non-crystalline Al<sub>2</sub>O<sub>3</sub> carrying 7.2 OH per nm² of surface, surface Al atom (bonded to 5 O, and to N of the adsorbate; 1.9 Å below the adsorbate-free surface's top heavy atom) beside intact adsorbed NH3, coverage 0.90 × 10¹⁴ cm⁻²
functional: r2SCAN+rVV10
remark: one small patch, and a learned potential made the glass; the surface is metastable, as it has a lower form
length of the shortest aluminum–oxygen bond: 1.83 Å
longest Al–O bond: 2.09 Å
r(Al_surf–N_ads): 2.04 Å